Relaxed structures from a DFT study of these cases:
- bulk polar (Pca21) Hf0.5Zr0.5O2; ordered alloy, stress-free
- bulk CsCl-type IrAl; stress-free
- a shorted capacitor of polar (Pca21) Hf0.5Zr0.5O2 (001) between IrAl(110) electrodes; 8 cation planes thick, ordered alloy, CsCl-type IrAl strained to fit the film, abrupt single-domain model

They can include metastable forms, forms that only their symmetry keeps from distorting, and reference structures, such as a clean host or a free molecule. Many lattices were held, and may come from another functional. Learned potentials proposed many of the starting structures, and made any amorphous part.

A periodic stack of film and electrode (30 Al, 24 Hf, 30 Ir, 96 O and 24 Zr atoms), relaxed in r2SCAN+rVV10 with its third lattice vector free:
204
Lattice="5.2453 0 0 0.0046 15.1053 0 -0.2223 7.4143 31.2886" pbc="T T T"
Zr 2.482 7.661 0.044
Hf 4.953 10.008 0.028
O 3.368 5.97 0.68
O 0.755 6.605 0.736
O 0.821 11.581 0.71
O 3.401 0.987 0.804
O 0.847 1.516 0.789
O 4.051 3.574 1.02
O 3.411 11.033 0.95
O 1.445 14.002 1.146
O 1.41 3.96 1.207
O 1.359 9.006 1.171
O 4.066 13.626 1.16
O 4.021 8.567 1.285
Hf 0.165 12.624 2.446
Hf 0.157 2.57 2.464
Zr 2.77 4.951 2.493
Hf 0.164 7.634 2.549
Zr 2.757 15.007 2.478
Zr 2.774 9.973 2.593
O 4.529 0.917 3.24
O 1.876 1.589 3.242
O 4.558 5.925 3.195
O 1.932 6.646 3.201
O 4.553 10.966 3.292
O 1.886 11.652 3.252
O 3.83 3.562 3.682
O 1.189 3.951 3.736
O 3.821 13.634 3.721
O 1.17 14.003 3.716
O 3.86 8.578 3.804
O 1.202 8.978 3.786
Zr 2.438 2.562 5.023
Hf 5.071 4.912 5.016
Zr 2.445 12.648 5.032
Hf 5.064 14.985 5.006
Zr 2.449 7.608 5.077
Hf 5.066 9.964 5.078
O 3.306 5.882 5.7
O 0.671 6.61 5.738
O 3.297 10.919 5.73
O 3.315 15.97 5.723
O 0.681 1.571 5.751
O 0.683 11.651 5.767
O 4.023 3.545 6.263
O 1.374 3.948 6.281
O 4.012 8.573 6.326
O 1.372 8.977 6.32
O 4.024 13.619 6.282
O 1.379 14.025 6.266
Hf 0.155 2.58 7.547
Zr 2.776 4.928 7.556
Hf 0.161 7.624 7.582
Zr 2.785 9.967 7.595
Hf 0.16 12.654 7.56
Zr 2.777 14.996 7.557
O 1.929 6.649 8.233
O 1.938 11.702 8.215
O 1.919 16.723 8.238
O 4.551 5.913 8.26
O 4.564 10.937 8.255
O 4.543 16.002 8.276
O 3.847 3.559 8.811
O 1.202 3.957 8.829
O 3.863 8.575 8.849
O 3.852 13.628 8.822
O 1.206 14.039 8.797
O 1.212 8.99 8.853
Zr 2.443 2.584 10.077
Hf 5.059 4.925 10.083
Zr 2.437 7.621 10.112
Hf 5.048 9.939 10.119
Zr 2.446 12.622 10.082
Hf 5.065 14.978 10.081
O 3.256 10.863 10.702
O 0.629 11.693 10.693
O 3.287 5.873 10.753
O 0.667 6.623 10.78
O 3.292 15.967 10.757
O 0.69 16.688 10.809
O 1.364 14.02 11.296
O 4.008 3.546 11.355
O 1.377 3.951 11.381
O 3.989 8.536 11.389
O 1.352 8.987 11.389
O 4.006 13.615 11.36
Zr 2.793 4.974 12.625
Hf 0.183 7.62 12.639
Hf 0.165 12.593 12.57
Zr 2.743 14.997 12.577
Hf 0.17 17.723 12.591
Zr 2.812 9.924 12.659
O 4.653 10.784 13.083
O 2.011 11.738 13.069
O 4.617 5.849 13.247
O 4.547 15.996 13.222
O 1.968 6.693 13.257
O 1.853 16.704 13.416
O 1.218 14.029 13.755
O 3.874 3.541 13.918
O 1.258 8.992 13.94
O 3.854 13.619 13.888
O 1.208 3.973 13.954
O 3.929 8.478 13.959
Zr 2.396 12.539 15.042
Hf 5.028 14.967 14.981
Hf 5.042 9.92 15.121
Zr 2.455 17.798 15.143
Hf 5.042 5 15.161
Zr 2.421 7.661 15.225
O 3.16 10.673 15.327
O 0.427 11.815 15.293
O 3.207 5.83 15.622
O 3.407 16.071 15.6
O 0.59 6.753 15.707
O 1.268 14.06 16.147
O 0.953 16.475 16.297
O 3.938 13.797 16.472
O 3.991 18.676 16.504
O 1.291 3.939 16.567
O 3.862 8.585 16.642
O 1.258 9.09 16.552
O 2.132 11.998 17.161
Zr 2.504 15.141 17.345
Hf 0.232 12.73 17.388
Zr 2.729 10.204 17.599
Zr 2.811 4.963 17.693
Hf 0.144 7.677 17.718
Hf 0.121 17.639 17.675
O 4.714 10.925 17.84
O 4.576 5.878 18.055
O 1.877 6.67 18.073
O 3.683 16.56 18.131
Ir 0.931 13.934 19.604
Al 3.347 13.328 19.677
Al 5.044 11.037 19.757
Al 3.413 16.805 19.914
Al 1.71 6.442 19.984
Ir 0.865 16.554 20.084
Ir 4.276 6.342 20.245
Ir 0.727 8.744 20.239
Ir 2.523 19.108 20.204
Al 3.38 8.773 20.27
Ir 2.441 11.143 20.294
Al -0.072 18.996 20.292
O 3.87 14.091 21.214
Al -0.07 15.094 22.074
Al 3.507 12.525 22.233
Al 1.667 17.643 22.218
Al -0.068 7.538 22.281
Ir 2.557 7.525 22.349
Al 1.649 10.02 22.314
Ir 4.311 10.056 22.328
Ir 0.911 12.558 22.298
Ir 2.428 15.178 22.335
Ir 4.274 17.616 22.272
Al 3.435 20.161 22.286
Ir 0.808 20.17 22.352
Al -0.049 11.378 24.333
Al 1.655 13.843 24.325
Al 3.415 16.345 24.338
Ir 0.771 16.365 24.342
Al 1.682 6.277 24.41
Ir 4.308 6.29 24.385
Ir 0.814 8.805 24.39
Al 3.436 8.815 24.378
Ir 2.576 11.319 24.381
Ir 4.285 13.853 24.357
Al -0.065 18.863 24.375
Ir 2.551 18.857 24.356
Ir 2.593 7.524 26.444
Al -0.032 7.558 26.427
Ir 4.305 10.099 26.433
Ir 0.823 12.581 26.43
Ir 2.556 15.098 26.412
Ir 4.298 17.599 26.439
Ir 0.809 20.121 26.447
Al 3.423 20.095 26.412
Al 1.683 10.089 26.459
Al 3.428 12.601 26.484
Al -0.078 15.077 26.493
Al 1.663 17.568 26.5
Ir 4.375 21.355 28.314
Ir 0.907 8.736 28.403
Ir 2.526 18.974 28.425
Al 3.39 8.859 28.521
Al -0.141 11.329 28.523
Ir 2.57 11.251 28.532
Al 1.659 13.858 28.514
Al 3.506 16.242 28.542
Ir 0.772 16.276 28.549
Ir 4.255 13.736 28.573
Al 0.042 18.793 28.612
Al 1.791 21.507 28.746
O 4.519 8.885 29.875
O 4.062 18.909 29.939
O 0.903 11.322 30.015
O 0.527 21.058 29.971
O 3.119 21.665 30.033
O 3.158 16.517 30.238
Zr 2.319 19.992 31.219
Zr 2.216 9.987 31.255
Hf 4.869 12.473 31.254
Hf 4.834 22.459 31.255
